{"formula": "BN", "sg": "F-43m", "case": "interstitial H, charge 0, spin 1/2, about C3v symmetry, nucleus: B with 4 N at 1.54 to 1.57 Å, 2.23 Å from the atom with the most spin, mean of 3 alike", "xc": "r2SCAN on HSE06 geometries", "remark": "in a test radical the isotropic part was over 25% off the all-electron value", "¹¹B isotropic HFCC [MHz]": 15.0, "axial part b of the boron-11 hyperfine tensor (where A∥ = a + 2b) [MHz]": -0.94}